Calculated properties

## the intrinsic stacking fault on (111) in a random fcc Au0.917Ni0.083 alloy, without segregation
r2SCAN results
remark: rough
expansion normal to the fault: 0.05 Å

## Re (P63/mmc), extrinsic stacking fault on (0001)
r2SCAN results
remark: rough
expansion normal to the fault: 0.02 Å

## V (Im-3m), coherent twin boundary on (112), after sliding sideways from the ideal structure, under 3% compressive strain along the plane's normal, counting the work against that constant stress
r2SCAN results
remark: rough
expansion normal to the fault: 0.01 Å

## hexagonal GaP (P6$_3$mc, hexagonal), IDB*-type inversion domain boundary on the (11$\bar{2}$0) plane
r2SCAN results
expansion normal to the fault: 0.086 Å